Formula & Space group & Case & Method & Remark & Result \\
\hline
AlCrO$_2$(OH)$_2$ & Pm & temperature: 300, grain: 20, mass of: Al, mass: 52.0 & Boltzmann equation in r2SCAN+U, with Al's mass set to 52 & without scattering by spins & lattice thermal conductivity along b at 300 K by the Boltzmann equation in r2SCAN+U, with one element's mass changed 33.50 W/(m K); lattice thermal conductivity along c at 300 K by the Boltzmann equation in r2SCAN+U, with one element's mass changed 23.24 W/(m K); mean lattice thermal conductivity in grains of 20 nm at 300 K by the Boltzmann equation in r2SCAN+U, with one element's mass changed 9.03 W/(m K) \\
SmMoO3 & Pnma & temperature: 300, mass of: Sm, mass: 247.0 & Boltzmann equation in r2SCAN+U, with Sm's mass set to 247 & without scattering by spins & lattice thermal conductivity along b at 300 K by the Boltzmann equation in r2SCAN+U, with one element's mass changed 4.43 W/(m K); lattice thermal conductivity along c at 300 K by the Boltzmann equation in r2SCAN+U, with one element's mass changed 3.51 W/(m K) \\
molybdenum oxide (Mo$_2$O$_3$) & R-3c & temperature: 300, mass of: O, mass: 48.0 & Boltzmann equation in r2SCAN+U, with O's mass set to 48 & without scattering by spins & lattice thermal conductivity along b at 300 K by the Boltzmann equation in r2SCAN+U, with one element's mass changed 18.69 W/(m K); lattice thermal conductivity along c at 300 K by the Boltzmann equation in r2SCAN+U, with one element's mass changed 32.59 W/(m K) \\
Pb2MoO4 & P21/c & temperature: 300, mass of: Pb, mass: 69.0 & Boltzmann equation in r2SCAN+U, with Pb's mass set to 69 & without scattering by spins & lattice thermal conductivity along b at 300 K by the Boltzmann equation in r2SCAN+U, with one element's mass changed 2.99 W/(m K); lattice thermal conductivity along c at 300 K by the Boltzmann equation in r2SCAN+U, with one element's mass changed 2.98 W/(m K) \\
MgNiPt2O6 & R3 & temperature: 300, mass of: Mg, mass: 58.7 & Boltzmann equation in r2SCAN+U, with Mg's mass set to 58.7 & without scattering by spins & lattice thermal conductivity along b at 300 K by the Boltzmann equation in r2SCAN+U, with one element's mass changed 23.19 W/(m K); lattice thermal conductivity along c at 300 K by the Boltzmann equation in r2SCAN+U, with one element's mass changed 13.74 W/(m K) \\
NiPd(BO3)2 & R-3 & temperature: 300, mass of: Pd, mass: 144.0 & Boltzmann equation in r2SCAN+U, with Pd's mass set to 144 & without scattering by spins & lattice thermal conductivity along b at 300 K by the Boltzmann equation in r2SCAN+U, with one element's mass changed 32.70 W/(m K); lattice thermal conductivity along c at 300 K by the Boltzmann equation in r2SCAN+U, with one element's mass changed 20.10 W/(m K) \\
Ni$_2$Cr$_2$Ge$_2$O$_9$ & P-3c1 & temperature: 300, mass of: Cr, mass: 27.0 & Boltzmann equation in r2SCAN+U, with Cr's mass set to 27 & without scattering by spins & lattice thermal conductivity along b at 300 K by the Boltzmann equation in r2SCAN+U, with one element's mass changed 18.93 W/(m K); lattice thermal conductivity along c at 300 K by the Boltzmann equation in r2SCAN+U, with one element's mass changed 21.37 W/(m K) \\
CdMn7In16O32 & P-43m & temperature: 300, grain: 50, mass of: Cd, mass: 200.6 & Boltzmann equation in r2SCAN+U, with Cd's mass set to 200.6 & without scattering by spins & lattice thermal conductivity along b at 300 K by the Boltzmann equation in r2SCAN+U, with one element's mass changed 12.77 W/(m K); lattice thermal conductivity along c at 300 K by the Boltzmann equation in r2SCAN+U, with one element's mass changed 12.77 W/(m K); mean lattice thermal conductivity in grains of 50 nm at 300 K by the Boltzmann equation in r2SCAN+U, with one element's mass changed 3.61 W/(m K) \\